DFT results

With r2SCAN, we obtain for monoclinic Ti8GeBi2 in C2/m a mean Bader basin volume (Ti) of 14.8 Å³, a mean Bader basin volume (Ge) of 23.6 Å³ and a mean Bader basin volume (Bi) of 28.7 Å³.
Calculations on Sr2P3 in Pnna with r2SCAN yield an electrons per atom (filled shells, P 3p) of 4.0 and a band centre from the Fermi level (filled shells, P 3p) of -3.43 eV.
With r2SCAN, we obtain for tetragonal Tl2PdF5 in P4/mmm a mean electron effective mass of 1.30 m_e.
Calculations on hexagonal YPt4In4 in P6_3/mmc with r2SCAN yield a plasma frequency of 5.01 eV, a rms Fermi velocity of 7.22 ×10⁵ m/s, a resistivity times mean free path of 15.2 ×10⁻¹⁶ Ω m², a lowest plasma frequency of 2.40 eV, a highest plasma frequency of 5.89 eV and a resistivity times mean free path along best axis of 11.2 ×10⁻¹⁶ Ω m².
Calculations on monoclinic YSe3 in C2 with r²SCAN+rVV10 yield a gap slope with pressure of -91.3 meV/GPa, a calculated gap slope with log volume of 3.08 eV and a hydrostatic bulk modulus of 33.7 GPa.
With HSE06, we obtain for orthorhombic CaCuAsO4 in Imma a calculated least direct gap of 2.99 eV and a calculated band gap with spin-orbit coupling of 2.99 eV.
Calculations on hexagonal NbMoGaC in P6_3mc with r2SCAN yield a mean Bader basin volume (Nb) of 13.6 Å³, a mean Bader basin volume (Mo) of 14.0 Å³, a mean Bader basin volume (Ga) of 17.8 Å³ and a mean Bader basin volume (C) of 10.1 Å³.
Calculations on monoclinic CrNi2 in C2/m with r2SCAN yield a net magnetic moment of 0.1 μB/atom.
Calculations on orthorhombic Pd2Se3 in Pmmn with HSE06 yield a calculated least direct gap of 1.02 eV and a calculated band gap with spin-orbit coupling of 0.88 eV.
With r2SCAN, we obtain for trigonal Na2BaS2 in P-3m1 a r2SCAN gap without the coupling of 3.56 eV.
Calculations on Ta2Ru3Si2 in R3m with r2SCAN yield a volume of 15 Å³/atom.
With r2SCAN, we obtain for orthorhombic ZrCuAl in Imm2 a quadrupole coupling size (Al) of 8.73 MHz and a highest NQR line (Al) of 2.62 MHz.